Simulation summary

EuNiGeSi in Cmcm, orthorhombic by r2SCAN -> average volume per atom 17.8 Å³/atom
ThRu4P12 in Im-3, cubic by r2SCAN -> Th 6d orbital occupancy per atom 2.5, centre of gravity of the occupied Th 6d states with respect to the top of the valence band -5.28 eV, Th 5f orbital occupancy per atom 0.8, centre of gravity of the occupied Th 5f states with respect to the top of the valence band -2.60 eV, Ru 4d orbital occupancy per atom 7.3, centre of gravity of the occupied Ru 4d states with respect to the top of the valence band -3.37 eV